{"formula": "SiO2(101) (α-cristobalite, 4.9 single silanols/nm²)", "case": "reaction O-B(NMe2)2* + H2O → O-B(NMe2)(OH)* + HNMe2 (co-reactant's ligand exchange; following O-H* + B(NMe2)3 → O-B(NMe2)2* + HNMe2; the grafted B is bonded to one O of the surface), periodic cell with a 1.63 nm² cross section", "xc": "HSE06-D3(BJ)//r2SCAN+rVV10 with a ωB97M-V cluster correction", "remark": "not checked against measurements", "energy of adsorption of the unreacted species (exothermic taken as negative) [eV]": -0.72, "reaction energy after byproduct desorption, relative to the separated reactants [eV]": -0.25, "energy of the adsorbed products relative to the separated reactants, prior to desorption [eV]": -0.91, "desorption energy of the gaseous byproduct [eV]": 0.66}
{"formula": "β-Si3N4(0001) (NH2: 6.0/nm², NH: 6.0/nm²)", "case": "reaction N-GaMe2* + N2H4 → N-GaMe(NHNH2)* + CH4 (co-reactant's ligand exchange; following N-H* + GaMe3 → N-GaMe2* + CH4; the grafted Ga is bonded to one N and one NH2 of the surface), periodic cell with a 1.50 nm² cross section", "xc": "RPBE//r2SCAN+rVV10", "remark": "not checked against measurements", "energy of adsorption of the unreacted species (exothermic taken as negative) [eV]": -0.08, "reaction energy after byproduct desorption, relative to the separated reactants [eV]": -0.63, "E_rxn at the preferred site among those considered (non-interacting reactants to non-interacting products) [eV]": -0.88, "energy of the adsorbed products relative to the separated reactants, prior to desorption [eV]": -0.51, "desorption energy of the gaseous byproduct [eV]": -0.12}
{"formula": "Si(001)-(2×1) with all other surface sites capped by H", "case": "reaction H2S(g) → SH* + H* (dissociative adsorption) at neighbouring atoms of two dimers in one row (bare Si and bare Si), 2.36 nm² slab cell", "xc": "rev-vdW-DF2//r2SCAN+rVV10", "remark": "not checked against measurements", "precursor-state adsorption energy before reaction (negative = bound) [eV]": -0.24, "E(product) − E(separated reactants) [eV]": -2.80}